Calculated properties

BaCuO4 (001) surface (P-1, triclinic), outermost layer O, subsurface BaO, from the bulk band edges / DFT-HSE06 / ionization energy: 5.7 eV
Sn8Co2Sr (110) surface (Cccm, orthorhombic), outermost layer half a plane of Sn, subsurface Sr / DFT-r2SCAN / work function: 3.9 eV
NaCuZrS3 (Cmcm), Mg on Cu's site / r2SCAN with HSE06 band edges (remark: further charges may be stable) / ε(0/+1) − E_v: 1.31 eV / E_c − ε(0/+1): 0.09 eV
Zn4KP3 (R-3m, rhombohedral), antisite Zn on the P sublattice (ZnP), site 3b at 0 0 0.5, in the growth that favours it most / r2SCAN with HSE06 band edges (remark: further charges may be stable) / formation energy (charge 0, Fermi level at VBM): 1.11 eV / formation energy (charge -1, Fermi level at VBM): 1.27 eV / formation energy (charge -2, Fermi level at VBM): 2.55 eV / formation energy (charge -3, Fermi level at VBM): 3.70 eV